Computed values

Task: estimate the CHGNet 0.3.0+D3(BJ) (machine-learned potential) result for hexagonal mercury sulfide (10-10) (No. 186) (10.8 Å film).
Answer: surface energy 0.3 J/m2